Within r2SCAN+rVV10, the etch step (*Si)2(*SiCl)Si• + SF4(g) → (*Si)2(*SiCl)SiF + SF3(g) (the dangling bond taking F from SF4) on Si(100)-(2×1) passivated with one Cl per dimer atom (two per dimer) (1.18 nm² surface cell) (remark: this method missed its lab check on barriers; semilocal DFT tends to lower or remove radicals' barriers) is found to have a forward activation barrier starting from the adsorbed reactant of 0.28 eV, an E_TS relative to the separated reactants of -0.15 eV, a backward barrier from the adsorbed product state of 1.73 eV and a highest overall barrier between any state and a later state, with the desorption step counted of 0.28 eV.
Within r2SCAN+rVV10, the reaction O-GaMe2* + O → O-GaMe(CH2)* + OH (hydrogen abstraction by a radical; following O-H* + GaMe3 → O-GaMe2* + CH4; the grafted Ga is bonded to one O and one OH of the surface) on hydroxylated α-cristobalite SiO2(101) (single silanols, 4.9 OH/nm²) (1.63 nm² supercell) (remark: not checked against measurements) is found to have an E(TS) − E(adsorbed reactants) of 0.12 eV, an energy of the transition state with respect to the infinitely separated reactants of -0.29 eV, a backward activation energy from the adsorbed product complex of 0.24 eV and an overall barrier height including desorption, max(E_j − E_i) over all states i and later states j of 0.33 eV.
The reaction N-H* + SiH2(NEt2)2 → N-SiH(NEt2)2* + H2 (first ligand exchange) on (0001) face of β-Si3N4 bearing 6.0 NH2 and 6.0 NH per 100 Å² (1.50 nm² supercell) was studied in rev-vdW-DF2//r2SCAN+rVV10 (remark: r2SCAN+rVV10 missed its lab check on barriers), where its E(TS) − E(adsorbed reactants) equals 1.40 eV, its energy of the transition state with respect to the infinitely separated reactants equals 0.78 eV, its backward activation energy from the adsorbed product complex equals 1.71 eV and its overall barrier height including desorption, max(E_j − E_i) over all states i and later states j equals 1.40 eV.
The ligand transfer O* + BBr3 → O-BBr2* + Br*, which hands Br to a top Al atom (originally bonded to 3 O) on bare alpha-Al2O3(0001) (1.37 nm² surface cell) was studied in rev-vdW-DF2//r2SCAN+rVV10 (remark: not checked against measurements), where its forward activation barrier starting from the adsorbed reactant equals 0.12 eV, its E_TS relative to the separated reactants equals -0.59 eV, its backward reaction barrier equals 2.56 eV and its max_(i<j) (E_j − E_i) along the reaction path equals 0.12 eV.
Within RPBE//r2SCAN+rVV10, the etch step (*GeF)(*Si)2SiF + HF(g) → (*Si)2SiF2 + *GeHF (HF breaking the Si-Ge dimer bond) on F-terminated Si0.5Ge0.5(100)-(2×1) with one F per dimer atom (initial d(Si–F) = 1.60 Å, d(Si–Si) = 2.35 and 2.36 Å, d(Si–Ge) = 2.47 Å at the reacting Si, 2.47 Å bond cleaved, 1.22 nm² supercell) (remark: r2SCAN+rVV10 missed its lab check on barriers; one random arrangement of the alloy) is found to have an E(TS) − E(adsorbed reactants) of 1.29 eV, an E_TS (relative to separated reactants) of 1.21 eV and a ΔE‡_rev of 2.19 eV.